DFT results

orthorhombic ordered Hf0.5Zr0.5O2 (Cmmm, #65) by r2SCAN → Vzz(Hf) 17.7 ×10²¹ V/m², ηQ(Hf) 0.68, Hf quadrupolar coupling magnitude 1438 MHz, highest NQR transition frequency for Hf 293 MHz, Vzz(Zr) 6.41 ×10²¹ V/m², ηQ(Zr) 0.83
trigonal RbYHgBr6 (P-31c, #163) by r2SCAN+rVV10 → Vzz(Rb) -0.60 ×10²¹ V/m², ηQ(Rb) 0.00, Rb quadrupolar coupling magnitude 1.93 MHz, highest NQR transition frequency for Rb 0.964 MHz, Vzz(Y) -0.76 ×10²¹ V/m², ηQ(Y) 0.00
orthorhombic Zr3N2 (Immm, #71) by r2SCAN → Vzz(N) -0.63 ×10²¹ V/m², ηQ(N) 0.79, N quadrupolar coupling magnitude 0.312 MHz, highest NQR transition frequency for N 0.295 MHz
tetragonal TiV2Mo5 (I4/mmm, #139) by r2SCAN → Vzz(Ti) 0.23 ×10²¹ V/m², ηQ(Ti) 0.00, Ti quadrupolar coupling magnitude 1.35 MHz, highest NQR transition frequency for Ti 0.288 MHz, Vzz(V) -0.12 ×10²¹ V/m², ηQ(V) 0.85
Ag6TiCl12 (R-3) by r2SCAN+rVV10 → Vzz(Ag) 3.28 ×10²¹ V/m², ηQ(Ag) 0.76, Vzz(Ti) -0.32 ×10²¹ V/m², ηQ(Ti) 0.00, Ti quadrupolar coupling magnitude 1.90 MHz, highest NQR transition frequency for Ti 0.408 MHz
hexagonal TiCrGaC (P63mc, #186) by r2SCAN → Vzz(Ti) 2.56 ×10²¹ V/m², ηQ(Ti) 0.02, Ti quadrupolar coupling magnitude 15.3 MHz, highest NQR transition frequency for Ti 3.27 MHz, Vzz(Cr) 0.85 ×10²¹ V/m², ηQ(Cr) 0.86
C26H24Cl2N8NiO10S2 (P-1) by r2SCAN+rVV10 → Vzz(Ni) 3.32 ×10²¹ V/m², ηQ(Ni) 0.50, Ni quadrupolar coupling magnitude 13.0 MHz, highest NQR transition frequency for Ni 6.77 MHz, Vzz(S) 14.9 ×10²¹ V/m², ηQ(S) 0.48
KGaZrBr6 (P-31c) by r2SCAN+rVV10 → Vzz(K) 0.24 ×10²¹ V/m², ηQ(K) 0.00, K quadrupolar coupling magnitude 0.350 MHz, highest NQR transition frequency for K 0.175 MHz, Vzz(Ga) 0.73 ×10²¹ V/m², ηQ(Ga) 0.00